DFT results

H2O(ads) on Rh(211) (1.7 CH3C5H4/nm² preadsorbed) (1.78 nm² cell) was studied in rev-vdW-DF2 (remark: the layer rearranges into a lower form than its reference), where its nearest surface Rh distance from adsorbate O equals 2.35 Å and its longest O-H bond length in the adsorbate equals 0.99 Å.